[r²SCAN+rVV10] substrate-free Hf0.5Zr0.5O2 film 8 cation layers thick, cut parallel to the (101) plane of the tetragonal P42/nmc crystal, indexed on a 3.6 × 3.6 × 5.2 Å cell, Hf and Zr in alternate planes, with 4 × (O replaced by 2 F) on each face per 45 Å² cell (remark: not checked against measurements; the film left that phase as it relaxed, and what it became depends on the search): mean bond length of F bound to 1 cation (at the face with the higher vacuum level) = 1.88 Å, mean Bader charge of F bound to 1 cation (at the face with the higher vacuum level) = -0.65 e, average metal–fluorine bond distance for F bonded to 2 cations on the side with the higher vacuum level = 2.17 Å, mean Bader charge on F atoms coordinated to 2 cations on the higher-vacuum-level face = -0.76 e, average metal–fluorine bond distance for F bonded to 3 cations on the side with the higher vacuum level = 2.24 Å, mean Bader charge on F atoms coordinated to 3 cations on the higher-vacuum-level face = -0.79 e